We ran GGA-PBEsol on the (1 0 0) surface of SrAuCuGe2 (I-4m2) (6.5 Å film) and found that its density of states within about 0.2 eV of the Fermi energy is 0.490 states/eV per atom.
We ran r2SCAN+D3(BJ) on a two-dimensional (2D) nanosheet of strontium dithionate (R3) (4 layers) and found that its calculated energy gap is 6.1 eV.
When ZrTaC2 (R-3m) is calculated with r2SCAN+SOC, the density of states within about 0.4 eV of the Fermi energy is 0.246 states/eV per atom.
When a two-dimensional (2D) nanosheet of Sc2Bi2Sb2Te9 (Cm) (1 layer) is calculated with vdW-DF-cx, the ionization potential (IP) is 5.2 eV.
When a two-dimensional (2D) nanosheet of TaSnSSe3 (Pm) (1 layer) is calculated with optPBE-vdW, the cleaving energy is 0.3 J/m^2.
We ran GGA-PBEsol on the (110) surface of MnFe2Ni (P4mm) (5.2 Å film) and found that its workfunction is 4.6 eV.
When SrMgPt2Zn (I-4m2) is calculated with r2SCAN+SOC, the density of states within about 0.2 eV of the Fermi energy is 0.359 states/eV per atom.
When the point defect Sb_S (3-fold site) in Cs2PbZn2S4 (C2/m) (1 in 12) is calculated with HSE06 hybrid DFT (remark: doubtful: it includes the strain energy of another functional's geometry), the energy of substitution is 2.7 eV.